Calculated properties

GAM gives Ga5CuTi4 [P4/m] (remark: doubtful: it includes the strain energy of another functional's geometry) an energy of formation of -0.54 eV per atom.
N12 predicts that SrFeN2 [P21/c] (remark: doubtful: it includes the strain energy of another functional's geometry) has an energy of formation of -0.31 eV per atom.